[DD-RSH-CAM] cubic ordered Mg0.75Cd0.25Te in P-43m, erbium at the magnesium position (Er_Mg), ordered alloy (remark: this method missed its lab check): lower limit of the stable charge states = -1 e
[r2SCAN ΔSCF on r2SCAN+rVV10 geometries] hydroxylated monoclinic HfO2(-111), with 2.3 terminal OH, 2.3 bridging OH and 2.3 H2O per nm², surface Hf atom (bonded to 6 O, and to F of the adsorbate; 2.0 Å below the adsorbate-free surface's top heavy atom; one of 2 alike) beside intact adsorbed MoF6, coverage 0.76 per nm² (remark: its lab check passed, but had no case like this; a bond of the surface opens; less sure for a transition metal in a compound): EB(Hf 4f7/2) − EB(substrate Hf 4f7/2) = 0.27 eV, Hf 4f7/2 XPS shift due to initial-state effects, measured from the substrate's own peak = 0.08 eV, final-state relaxation term in BE(Hf 4f7/2) − BE(substrate Hf 4f7/2) = 0.19 eV
[harmonic transition-state theory on rev-vdW-DF2] the reaction Ru(dmpd)* → Ru* + dmpd* on Ru(10-15) precovered with 13.3 O per nm², 1.35 nm² cell, dmpd: 2,4-dimethylpentadienyl (remark: this method missed its lab check on clean surfaces' barriers; the surface itself rearranges; the layer rearranges into a higher form than its reference, and a lower one may exist; the search may have missed a lower arrangement of the layer; only an estimate, as no saddle converged): log10(kf/s⁻¹) at 200 °C = -21.0, log10(kf/s⁻¹) at 300 °C = -15.0, log10(kf/s⁻¹) at 400 °C = -10.8
[ωB97X-D3(BJ)] reactant complex of the gas-phase ligand exchange Co(acac)2 + BCl3 → Co(acac)Cl + BCl2OC(CH3)(CHC(CH3)(O)), quartet; acac: acetylacetonate: cobalt–oxygen distance for the bond that the reaction cleaves = 1.96 Å, MBO of the Co–O bond that breaks in the reaction = 0.92, boron–chlorine distance for the bond that the reaction cleaves = 1.75 Å, MBO of the B–Cl bond that breaks in the reaction = 1.27, Co-Cl internuclear distance for the bond formed in going from reactants to products = 3.20 Å, Co-Cl MBO (bond formed on reaction) = 0.06
[binary-encounter-Bethe (BEB) theory on G0W0 levels//ωB97X-D3(BJ)] gaseous MoCp2(OH), name: bis(cyclopentadienyl)(hydroxo)molybdenum (remark: not checked against measurements): total ionization cross section at an incident electron energy of 50 eV = 32.6 Å², total ionization cross section at an incident electron energy of 70 eV = 34.0 Å², total ionization cross section at an incident electron energy of 100 eV = 32.8 Å², total ionization cross section at an incident electron energy of 200 eV = 25.9 Å², total ionization cross section at an incident electron energy of 500 eV = 15.1 Å², total ionization cross section at an incident electron energy of 1000 eV = 9.14 Å²
[transition-state theory on HSE06-D3(BJ)//r2SCAN+rVV10] β-Si3N4(0001), surface coverage 6.0 NH2 nm⁻² and 6.0 NH nm⁻², reaction N-H* + SiHCl3 → N-SiHCl2* + HCl (first ligand exchange), 1.50 nm² surface cell (remark: r2SCAN+rVV10 missed its lab check on barriers; a lower path may exist): base-10 logarithm of the rate constant (s⁻¹) at 100 °C, with the adsorbed state as the initial state = 8.9, base-10 logarithm of the rate constant (s⁻¹) at 200 °C, with the adsorbed state as the initial state = 9.6, base-10 logarithm of the rate constant (s⁻¹) at 300 °C, with the adsorbed state as the initial state = 10.0, base-10 logarithm of the rate constant (s⁻¹) at 400 °C, with the adsorbed state as the initial state = 10.3
[HSE06] monoclinic O2Zr in P2_1/c, pair made of germanium at the zirconium position and aluminum at the zirconium position (Ge_Zr–Al_Zr), charge 0, spin 1/2, about C1 symmetry, nucleus: O with 1 Al at 1.96 Å and 2 Zr at 2.02 to 2.04 Å, 2.5 Å from the atom with the most spin (remark: a lower, rearranged state exists): ¹⁷O hyperfine coupling (Axx + Ayy + Azz)/3 = -8.68 MHz, anisotropic part b of the ¹⁷O hyperfine interaction (A∥ = a_iso + 2b) = -7.75 MHz, electric quadrupole interaction constant eQV_zz/h of O-17 = -0.73 MHz, ηQ = 0.42, spin-up minus spin-down electron count in the atom's Voronoi cell = 0.042 electrons, s-projected spin magnetization within the atom's PAW sphere = 0.001 electrons
[HISS] GaN, pair made of a nitrogen monovacancy and sulfur at the nitrogen position (V_N–S_N), total spin moment of 0 μB in the +2 charge state and 1 μB in the +1 charge state (remark: the pair isn't bound at some charges; such barriers missed their lab check, and real ones can be far lower): Marcus electron-capture barrier, q = +2 = 0.04 eV, classical thermal barrier for hole capture from the 1D configuration-coordinate model, starting charge state +1 = 1.43 eV, activation barrier for capture of a hole at charge +1, Marcus model = 1.26 eV
[HSE06] Cl_ad on free-standing puckered single-layer GeSe (remark: one charge is never the lowest in HSE06 (negative U); such values missed their lab check): ε(0/+1) − Ev = 0.69 eV, Ec − ε(0/+1) = 1.22 eV, charge-state transition energy E(+1/0) on the absolute vacuum scale = -4.43 eV, ε(-1/0) − Ev = 0.59 eV, Ec − ε(-1/0) = 1.32 eV, charge-state transition energy E(0/-1) on the absolute vacuum scale = -4.53 eV
[r2SCAN+rVV10] alpha-cristobalite SiO2 (101) surface carrying 4.9 × 10¹⁴ single silanols/cm², band of the Si-O stretch of OH bonded to Si (mixed with the motion of the slab's own bonds; 3 modes per cell) at the reacting site before the step O-HfBr3* + H2O → O-HfBr2(OH)* + HBr (earlier: HfBr4 binds at O-H and loses Br as HBr), cell area 1.6 nm²: mean bond length ⟨r⟩ of the stretching bonds = 1.623 Å, k∥ (Cartesian, interatomic, along the bond) = 27.3 eV/Å², contribution of the assigned motion to the band = 65 %
[r2SCAN] indium gallium oxide (amorphous, 1 In per 2 Ga), Ga atom (with a share of the trapped electrons; neighbours O at 1.85, 1.93 and 2.02 Å; nearest metal Ga at 2.47 Å; 1.75 Å from the defect) at an O vacancy holding one H (charge -1; as H on metal; the missing O was bonded to 2 Ga; nearest metals Ga at 1.4 Å, Ga at 1.7 Å, Ga at 2.6 Å, In at 2.9 Å and In at 3.5 Å) (remark: a learned potential made the glass; metals trap two of the electrons, and in HSE06 such forms are almost never as stable as charge +1): ns(defect) − ns(no defect) within the same atom's sphere = 0.13
[RPBE] diffusion of the interstitial B in bulk θ-CuAl2 (remark: the same calculation in r2SCAN missed its lab check): migration activation energy = 0.25 eV
[RPBE] Sn occupying Ti sites at the (113) twin plane in C54 TiSi2, 1.4 solutes/nm², a < b < c setting (remark: not checked against measurements): segregation energy at the most favourable site relative to the corresponding bulk TiSi2 site, negative if bound = -1.88 eV
[PBEsol ΔSCF on r2SCAN+rVV10 geometries] clean (0001) face of Al2O3 in the alpha phase, F atom (bonded to Al of the surface) of intact adsorbed SF4, at a coverage of 0.73/nm² (remark: not checked against measurements; partly dissociated, with a bond stretched by over 18%; at best metastable, as a reacted form is lower; less sure, as electrons probably drifted into a level that the hole pulls down): F 1s XPS peak shift on the binding-energy scale (zero at F bonded to S in gas-phase SF4, with its heavy neighbor 1.66 Å away) = -1.99 eV
[HSE06] rutile GeO2 in P42/mnm, Al on Ge's site next to Ga on Ge's site, in its lowest form at each charge (remark: the pair may not be bound; not checked against measurements): ε(-2/-1) − Ev = 0.85 eV, dε(-1/-2)/dP, referenced to the VBM = 4 meV/GPa, ∂(E_CBM − ε(-1/-2))/∂P = 49 meV/GPa
[r2SCAN-D4//ωB97X-D3(BJ)] pre-reaction complex of the gas-phase protolysis IrCl3 + CH3CH(CH3)OH → Ir(CH3CH(CH3)O)Cl2 + HCl, triplet spin state (remark: not checked against measurements; strong spin-orbit coupling is left out): ΔH(298 K) relative to separated reactants = -128.7 kJ/mol
[PBEsol on rescaled r2SCAN geometries] CoSi2 in Fm-3m, cleavage through a sheet of Pd on Co sites in the (111) plane, fluorite-type structure, 2.05 Pd per nm² or 1 per 4 primitive cells of the plane, neutral cell, cut between atomic planes 1.53 Å apart, with Si outermost on both sides (remark: not checked against measurements): change in unrelaxed cleavage energy per Pd atom with respect to the pristine crystal = -0.58 eV, maximum traction under rigid separation (estimated at the r2SCAN peak-traction opening) = 27.6 GPa, relative change in cohesive strength vs. the pure crystal (estimated at the r2SCAN peak-stress separation) = -5.3 %
[HSE06] Ge, pair made of phosphorus on a lattice site and arsenic on a lattice site (P_Ge–As_Ge), total magnetic moment 1 μB for q = +1 and 0 μB for q = 0, metastable configuration at q = 0 (remark: the pair isn't bound at some charges): configuration-coordinate difference ΔQ between the q = +1 and q = 0 equilibrium geometries = 2.52 amu^½ Å, largest atomic displacement between the +1 and 0 charge states = 0.25 Å
[r2SCAN with HSE06 band edges] wurtzite BeO in P63mc, interstitial Ta (remark: a lower state may be missing; not converged with the cell's size; spin-orbit coupling matters here, and is left out; less sure for a partly filled d or f shell; an unsure finite-size correction; the host's gap may be too narrow): ε(-3/-2) − Ev = 8.75 eV, Ec − ε(-3/-2) = 0.82 eV
[PBEsol on r2SCAN geometries] orthorhombic SiTi in Pnma, vacancy-mediated migration of cobalt, substituting for Si, with an Si vacancy partner, cell setting b < c < a, rich conditions bounded by the elemental phases or by spontaneous vacancy formation, other compounds neglected (remark: the same calculation in r2SCAN missed its lab check; diffusion in real samples may be far faster): Q with thermal equilibrium vacancies (Ti-rich limit) = 3.77 eV, Q with thermal equilibrium vacancies (Si-rich limit) = 5.47 eV
[HSE06] Si, pair made of zinc on a lattice site and tellurium on a lattice site (Zn_Si–Te_Si), most favourable atomic arrangement for each defect charge: lowest principal value of the force dipole tensor at defect charge q = 0 (positive when it dilates the crystal) = 7.5 eV, intermediate eigenvalue of the elastic dipole tensor in charge state 0 (positive for lattice expansion) = 9.3 eV, largest principal value of the elastic dipole tensor in charge state 0 (positive for lattice expansion) = 9.3 eV
[HSE06] 4H-SiC in P63mc, Mg on Si's site next to O on C's site, 4H polytype, charge +1, spin 1/2, on the hexagonal site of C and the quasi-cubic site of Si, about C1 symmetry: combined contribution of all carbon atoms to the net spin magnetisation = 0.91 electrons, combined contribution of all magnesium atoms to the net spin magnetisation = 0.05 electrons, combined contribution of all oxygen atoms to the net spin magnetisation = 0.00 electrons, combined contribution of all silicon atoms to the net spin magnetisation = 0.03 electrons
[HSE06] single oxygen vacancy near the interface between (100)-oriented orthorhombic HfO2 and the amorphous Al2O3 beneath it, d = 1.3 Å from interface 1 into a-Al2O3, local coordination 3 × Al (remark: one site in one model): total spin magnetic moment (q = 0) = 0.00 μ_B, shortest Al-Al distance across the vacancy in charge state 0 = 2.87 Å
[RPBE//rev-vdW-DF2] F-transfer step from adsorbed BH2F to the Rh(100) surface, BH2F* → BH2* + F* (remark: not checked against measurements): surface reaction energy ΔE, each adsorbate in its own cell = -0.81 eV